HSE gives the monoclinic Ga2AlAs3 (010) surface (Cc) (3.5 Å thick film) an E_vac − E_CBM of 3.1 eV.
HISS predicts that the orthorhombic Hg2Zn3Se5 (100) surface (Imm2) (4.1 Å thick film) has an E_vac − E_CBM of 3.5 eV.
r²SCAN predicts that the (100) surface of TiSiO4 (P-421m) (8.7 Å film) has an E_vac − E_CBM of 5.5 eV.
optPBE-vdW predicts that the (110) surface of Sr2MgBi2 (Cmc21) (9.4 Å film) has an E_vac − E_CBM of 2.9 eV.
rev-vdW-DF2 predicts that a sheet of triclinic SiAsS (P-1) (4-layer) has an E_vac − E_CBM of 4.1 eV.
HSE gives a (110) film of In2PSb (about 9 Å thick) an E_vac − E_CBM of 3.6 eV.
DFT-LDA predicts that a sheet of monoclinic TiSnSe4 (P2/c) (1 layer thick) has an E_vac − E_CBM of 5.6 eV.
GGA-PBEsol gives the (010) surface of PbSnS2 (Pmmn) (8.8 Å film) an E_vac − E_CBM of 3.6 eV.
DFT-LDA gives a S(Cl) center (site 3 of 3) in a sheet of VNICl3 (8.33% S doping) (remark: doubtful) an E_vac − E_CBM of 6.1 eV.
vdW-DF predicts that the (001) surface of BiGaO3 (Pcca) (14.9 Å film) has an E_vac − E_CBM of 2.7 eV.
HSE predicts that a (001) film of CsBH4 (cesium borohydride) (~14 Å thick, indexed on the ordered crystal's axes) has an E_vac − E_CBM of 0.7 eV.
r²SCAN gives the (110) surface of CsLiSeO4 (F-43m) (14.4 Å film) an E_vac − E_CBM of 2.5 eV.
DFT-LDA predicts that the monoclinic CsPdTe (010) surface (C2/m) (6.9 Å thick film) has an E_vac − E_CBM of 3.3 eV.
HSE predicts that the monoclinic K2CdSnS4 (100) surface (C2) (14.2 Å thick film) has an E_vac − E_CBM of 3.5 eV.
TPSS gives the trigonal Li2SrSe2 (11-20) surface (P-3m1) (12.9 Å thick film) an E_vac − E_CBM of 1.8 eV.
HSEsol gives the (010) surface of cotunnite-type MnF2 (Pnma) (10.5 Å film) (remark: not the ground state) an E_vac − E_CBM of 3.4 eV.